DFT results

Nb5Pd2 (space group No. 139); DFT (r2SCAN); plasma frequency 5.12 eV; rms Fermi velocity 4.44 ×10⁵ m/s; resistivity times mean free path 8.96 ×10⁻¹⁶ Ω m²; lowest plasma frequency 3.71 eV; highest plasma frequency 5.70 eV; resistivity times mean free path along best axis 7.07 ×10⁻¹⁶ Ω m²
Cs3VO2S2 (space group No. 44); r2SCAN+SOC; r2SCAN gap with the coupling 2.66 eV
Rb3Sm2TmTe6 (space group C2/m); r2SCAN+rVV10; electron effective mass 0.49 m_e
MgZn2As2 (space group No. 164); hybrid DFT (HSE06); theoretical band gap 0.69 eV